When SbAlPAs (R3m, #160) is calculated with PET-OMat-S (machine-learned potential), the volume is 27.5 Å^3/atom. When In3AlGa2P6 (P31m, #157) is calculated with PBEsol, the volume is 22.7 Å^3/atom. When Ba3HfTi2O9 (P4/mmm) (-1% uniaxial strain along [001]) is calculated with MACE-MPA-0 (machine-learned potential), the volume is 13.7 Å^3/atom. When ordered Sn0.5Si0.5O2 (Cmmm, #65) (+3% isotropic strain within the (010) plane) is calculated with rigid-ion Morse (force field), the volume is 10.6 Å^3/atom.